First-principles data

the (101) twin boundary in C54 TiSi$_{2}$ (with a the shortest axis and c the longest) was studied in r2SCAN + Landauer transport (remark: this method missed its lab check on pure metals' clean boundaries), where its area-specific resistance equals 0.952 fΩ m², its mean electron reflection probability equals 38.0 % and its G/A (Landauer) equals 0.3989 ×10¹⁵ S/m². an isolated pair of neutral Ar and Br atoms (lowest electronic state found, relative to the separate atoms) was studied in scalar-relativistic LDA (remark: not checked against measurements), where its V(r = 3 Å) equals -0.157 eV.